Calculated properties

Pb2IrBiO6 (space group R-3); r2SCAN; Debye temperature from elastic wave velocities: 284.1 K